crystal  case  theory  Ru–H distance (center to ligand) [Å]  minimum center–ligand bond length r(Ru–N) [Å]  longest Ru(center)–N(ligand) distance [Å]  Ru–C distance (center to ligand) [Å]  angle subtended at Ru by two C atoms [deg]  C-Ru-H bond angle (min.) [deg]
gaseous RuH(iPr-amd)(CO)2⁻  doublet, anion of: dicarbonyl(N,N'-diisopropylacetamidinato)hydridoruthenium  ωB97X-D3(BJ)  1.616  2.190  2.200  1.840  96  86